Calculated properties

* Ta₃NbO₁₀ in Cm, external pressure of 4 GPa: DFT-PBEsol (remark: doubtful) directional harmonic mean hole mass ⟨1/m_h*⟩⁻¹ 2.111 m_e
* CuCd₂ScTe₄ in I4̄2m: DFT-r2SCAN directional harmonic mean hole mass ⟨1/m_h*⟩⁻¹ 2.182 m_e, polycrystalline shear modulus in the Voigt-Reuss-Hill approximation 12.37 GPa, Young's modulus (Voigt–Reuss–Hill average) 33.95 GPa, elastic modulus C11 55.75 GPa, elastic modulus C12 38.32 GPa
* Mg2PN3 in Cmc21, +2.4% biaxial strain in the (100) plane: DFT-PBEsol directional harmonic mean hole mass ⟨1/m_h*⟩⁻¹ 1.195 m_e, average of the two in-plane principal stresses (tension taken as positive) 6.691 GPa
* scheelite-type YVO₄, ε_biax = +2.4% in the (100) plane, all other strains zero: OFR2 directional harmonic mean hole mass ⟨1/m_h*⟩⁻¹ 2.463 m_e
* NaAlSiTe₄ in I4̄: DFT (LDA) directional harmonic mean hole mass ⟨1/m_h*⟩⁻¹ 0.630 m_e
* HfSn₂S₅Se in Cm: r²SCAN+rVV10 (remark: doubtful) directional harmonic mean hole mass ⟨1/m_h*⟩⁻¹ 0.468 m_e
* Sc3Ga2N5 in I-4m2: MGGAC directional harmonic mean hole mass ⟨1/m_h*⟩⁻¹ 1.153 m_e
* Al₅As₄Sb in I4̄, [001] axis strained uniaxially by +1.5%: DFT-r2SCAN directional harmonic mean hole mass ⟨1/m_h*⟩⁻¹ 0.265 m_e, E_strain 1.308 meV atom⁻¹, uniaxial stress (+ tensile, − compressive) 1.182 GPa
* C4Cl3CoO4Ge in R3, at 2 GPa: optB88-vdW (remark: doubtful: the cell isn't fully relaxed) directional harmonic mean hole mass ⟨1/m_h*⟩⁻¹ 5.338 m_e
* defect chalcopyrite CdAl₂S₄ in I4̄: DFT-r2SCAN (remark: doubtful) directional harmonic mean hole mass ⟨1/m_h*⟩⁻¹ 1.881 m_e
* CaBr2 in R-3m: rev-vdW-DF2 directional harmonic mean hole mass ⟨1/m_h*⟩⁻¹ 0.921 m_e
* Cd₂ZnSSe₂ in Cmc2₁, [100] axis strained uniaxially by +2.4%: DFT-r2SCAN directional harmonic mean hole mass ⟨1/m_h*⟩⁻¹ 0.355 m_e, E_strain 2.298 meV atom⁻¹, uniaxial stress (+ tensile, − compressive) 1.289 GPa